Calculated properties

Calculations on MgRuP [Pnma] with DFT-r2SCAN yield a shear modulus of elasticity of 76.3 GPa, a modulus of elasticity of 197 GPa, a Poisson's ratio (μ) of 0.29, a theoretical density of 5.93 g/cc, a bulk modulus of 158 GPa and an AU of 0.17. Calculations on LaY2Sb3 [Immm] with r2SCAN+rVV10 yield a shear modulus of elasticity of 37.4 GPa, a modulus of elasticity of 93.5 GPa, a Poisson's ratio (μ) of 0.25, a theoretical density of 6.03 g/cc, a bulk modulus of 62.3 GPa and an AU of 1.3.